According to r2SCAN+rVV10, the band of the Si-H stretch of SiH bonded to three Si (2 modes per cell) at the reacting site before the step SiH2Cl2(g) → SiHCl2* + H* (at two bonded surface atoms (bare Si and bare Si)) on otherwise H-covered Si(110) (1.3 nm² cell) has a harmonic vibrational frequency (intensity-weighted average) of 2138 cm^-1, an anharmonic frequency (Morse estimate) of 2058 cm^-1 and a vibrational wavenumber in the harmonic approximation with hydrogen exchanged for deuterium of 1537 cm^-1. At the r2SCAN+rVV10 level, the band of the bend of OH bonded to Si (mixed with the rock of CH3 bonded to C; the highest in wavenumber of 3 such; one mode per cell) at the reacting site after the step O-H* + Mo(NtBu)2(NMe2)2 → O-Mo(NtBu)2(NMe2)* + HNMe2 on SiO2(101) (α-cristobalite, 4.9 single silanols/nm²) (1.6 nm² supercell) (remark: such values missed their lab check in r2SCAN+rVV10; the product may have lower forms) shows a harmonic wavenumber of 1049 cm^-1. At the rev-vdW-DF2 level, the band of the bend of NH bonded to Hf and Si (one mode per cell) at the reacting site after the step N-H* + Hf(NEtMe)4 → N-Hf(NEtMe)3* + HNEtMe on β-Si3N4(0001) with 6.0 NH2 and 6.0 NH per nm² (1.5 nm² cell) (remark: such values missed their lab check in r2SCAN+rVV10; the product may have lower forms) shows a harmonic wavenumber of 958 cm^-1.